First-principles data

crystal  symmetry  theory  bulk modulus [GPa]
Fe12CoNiPt2  I4/mmm  PET-OMat-S (machine-learned potential)  164
MgAg2SnSe4  I-42m  MACE-MPA-0 (machine-learned potential)  40
Sn5Ge7  Cm  GFN1-xTB (tight binding)  67
LaYO2Te  I4mm  SevenNet-l3i5 (machine-learned potential)  64
Zr4RhGe  I422  SevenNet-0 (machine-learned potential)  125
Ta2Mo  P4/nmm  SevenNet-l3i5 (machine-learned potential)  204
TaWN  P31m  GGA-PBEsol  325
ScVB4  P6/mmm  GGA-PBEsol  244
MoRu3  P63/mmc  HSE  343
CdSiSbAs  I212121  HSE  59
Sc4AsTe2Se2  C2/m  PET-OMAD-S (machine-learned potential)  56
TiV  P4/nmm  MACE-MPA-0 (machine-learned potential)  105